Calculations on cesium dibromochloride in P4/mmm with HSE06@PBE (remark: doubtful: the step to a band edge, which was taken from another method's bands, may not hold here) yield a calculated smallest direct gap of 2.883 eV.

With PBEsol, we obtain for dinickel germanide in P63/mmc (+2% [0001] uniaxial strain) a mean strain normal to the load axis of -0.426 %.

With PET-OMat-S (machine-learned potential), we obtain for Heusler Fe2GeMn (remark: not the ground state) an E_f of -0.1 eV per atom.

With EAM (force field), we obtain for FeNi3Zr2 in R-3m a V/N of 13 Å³ per atom.

Calculations on monoclinic Cr3Se4 in C2/m with PBEsol yield a magnetization M of 1.4 Bohr magnetons per atom.

Calculations on AuCl6Cs2Mn in P-3m1 (under 8 GPa) with RPBE yield a magnetization M of 0.4 Bohr magnetons per atom.

Calculations on AgCo4 in C2 with PBEsol yield an a-axis length of 8.462 angstrom, a cell parameter along the b axis of 4.382 angstrom, a c of 6.671 angstrom, a ρ_calc of 9.694 g/cm^3, an average nearest-neighbour interatomic distance of 2.394 angstrom and a lattice parameter β (conventional cell) of 107.9 degrees.

With r2SCANh, we obtain for Bi4AsO4I in C2/m a calculated band gap Eg of 0.9 eV.

Calculations on C2Nb2Ni in P4/mbm with PBE yield a V/N of 11 Å³ per atom.

With r2SCAN, we obtain for Al3Ga2InN6 in P3m1 (remark: without LO-TO splitting) an ω_max(Γ) of 838 1/cm.

Calculations on Pb4SSe2Te in R3m (+1% biaxial strain in the (0001) plane) with PBE yield a mh* (harmonic average over directions) of 0.143 m_e, a strain energy of 1.257 meV per atom and an average in-plane normal stress (+ tensile, − compressive) of 0.668 GPa.

Calculations on Pb2ZnS2Se in P3m1 with PBE yield an E_f of -0.5 eV per atom.

With GFN1-xTB (tight binding), we obtain for Ga2PAs in P3m1 (+3% biaxial strain in the (0001) plane) a strain energy of 17.24 meV per atom and an average in-plane normal stress (+ tensile, − compressive) of 3.745 GPa.

Calculations on PbSe2Sn in P4/mmm with LDA (remark: doubtful) yield an elastic stiffness constant C44 of 20.94 GPa, a Poisson's ratio (Voigt–Reuss–Hill average) of 0.251, a polycrystalline longitudinal elastic wave velocity vl of 3.737 km/s, a polycrystalline shear wave velocity of 2.155 km/s and a Debye temperature derived from elastic moduli of 239.2 K.

Calculations on Hf4Zr2NbN7 in C2/m (+3% uniaxial strain along [001]) with MACE-MPA-0 (machine-learned potential) yield a V/N of 12 Å³ per atom.

Calculations on FeCo2Ni in P4/mmm (+2% uniaxial strain along [100]) with PBE yield a magnetization M of 1.5 Bohr magnetons per atom.